Simulation summary

[HSE06 hybrid DFT] Na₄SnSe₄ [P4̄2₁c], (001) face, 14.5 Å thin film: theoretical smallest valence-to-conduction band gap at the same k-point = 2.564 eV
[DFT (PBEsol)] Na₂PdS₂ [Cmc2₁], Ca at the Na position (Ca_Na) (7-fold site), 1/12 substitution: substitution energy E_sub = -1.35 eV
[r2SCAN meta-GGA] In2GaAl3As6 [P3m1], Ge substituting for In (site 2 of 2), 1 in 8: substitution energy E_sub = 1.35 eV
[r2SCAN meta-GGA] Zn₂GeO₄ [I4₁/amd], B at the Ge position (B_Ge), 1/4 substitution: substitution energy E_sub = 1.71 eV